Calculated properties

When Hf2TiC2 (space group Pmmn) is calculated with r2SCAN, the magnetization M is 0.00 Bohr magnetons per atom.
When Ni5Rh4Cu (space group C2/m) is calculated with r2SCAN, the magnetization M is 0.77 Bohr magnetons per atom.
We ran r2SCAN on Ba3Rh2O9 (space group R-3c) and found that its magnetization M is 0.00 Bohr magnetons per atom.
When Nb6Mo3Fe (space group P21/m) is calculated with r2SCAN, the magnetization M is 0.00 Bohr magnetons per atom.
When VSnSb (space group Fddd) is calculated with r2SCAN, the magnetization M is 0.00 Bohr magnetons per atom.
When Ca5(O2)(PO4)3 (space group P6_3/m) is calculated with r2SCAN, the magnetization M is 0.05 Bohr magnetons per atom.
When FePt12Al3 (space group P4/mmm) is calculated with r2SCAN, the magnetization M is 0.00 Bohr magnetons per atom.
When Rb2Y2USe6 (space group C2/m) is calculated with r2SCAN+rVV10, the magnetization M is 0.00 Bohr magnetons per atom.
As measured, Mn3GeN (T4 tetragonal, I4/mcm) has a saturation moment per atom of 0.158 μB (approximate, extrapolated to 0 K and infinite field). When Mn3GeN (space group Pm-3m) is calculated with r2SCAN, the magnetization M is 0.72 Bohr magnetons per atom.
We ran r2SCAN on MgCr2Pt9 (space group P4/mmm) and found that its magnetization M is 0.00 Bohr magnetons per atom.
We ran r2SCAN on Fe4CoPtSi2 (space group P-4m2) and found that its magnetization M is 1.38 Bohr magnetons per atom.
We ran r2SCAN+rVV10 on Cu2Br3Cl (space group C2/m) and found that its magnetization M is 0.00 Bohr magnetons per atom.
We ran r2SCAN on Zr7Co2Se2 (space group Imm2) and found that its magnetization M is 0.00 Bohr magnetons per atom.
When Na2Li2NpO4 (space group C2/m) is calculated with r2SCAN+U, the magnetization M is 0.00 Bohr magnetons per atom.
We ran r2SCAN+rVV10 on KCoUSe3 (space group Cmcm) and found that its magnetization M is 0.00 Bohr magnetons per atom.
We ran r2SCAN+U+rVV10 on Cs2CuHgBr6 (space group I4/mmm) and found that its magnetization M is 0.00 Bohr magnetons per atom.
We ran r2SCAN+rVV10 on HfNbTe4 (space group P-3m1) and found that its magnetization M is 0.09 Bohr magnetons per atom.
We ran r2SCAN+rVV10 on La4SnP2 (space group I-42d) and found that its magnetization M is 0.04 Bohr magnetons per atom.
We ran r2SCAN on Pb2MgIrO6 (space group P21/c) and found that its magnetization M is 0.00 Bohr magnetons per atom.
We ran r2SCAN+rVV10 on VWSb (space group I4/mmm) and found that its magnetization M is 0.00 Bohr magnetons per atom.
When YbB4 (space group P4/mbm) is calculated with r2SCAN, the magnetization M is 0.00 Bohr magnetons per atom.
When Ba6AgAs (space group P-31c) is calculated with r2SCAN, the magnetization M is 0.01 Bohr magnetons per atom.
We ran r2SCAN on Ti4MoTe4 (space group I4/m) and found that its magnetization M is 0.00 Bohr magnetons per atom.
We ran r2SCAN on Ce2Rh2Tl (space group P4/mbm) and found that its magnetization M is 0.00 Bohr magnetons per atom.
We ran r2SCAN on HfCo3P2 (space group C2/m) and found that its magnetization M is 0.14 Bohr magnetons per atom.
When Mn2AuN (space group P2_1/m) is calculated with r2SCAN, the magnetization M is 0.00 Bohr magnetons per atom.
When Mg2MnPt9 (space group P4/mmm) is calculated with r2SCAN, the magnetization M is 0.35 Bohr magnetons per atom.
When C4H6CoO6 (space group P21/c) is calculated with r2SCAN+U+rVV10, the magnetization M is 0.00 Bohr magnetons per atom.
When Y5Mo2O12 (space group P2_1/m) is calculated with r2SCAN+U, the magnetization M is 0.00 Bohr magnetons per atom.
We ran r2SCAN+rVV10 on La4AlSbN (space group Cmcm) and found that its magnetization M is 0.09 Bohr magnetons per atom.
We ran r2SCAN+rVV10 on AgPdCl6 (space group C2/c) and found that its magnetization M is 0.00 Bohr magnetons per atom.
When Ba2PaOsO8 (space group P-1) is calculated with r2SCAN, the magnetization M is 0.00 Bohr magnetons per atom.